{"formula": "Ag₃In₂Sn intermetallic", "sg": "P4/mmm, No. 123", "xc": "MACE-MPA-0 (machine-learned potential)", "lowest optical phonon at the zone centre (negative if imaginary) [cm⁻¹]": 21.46}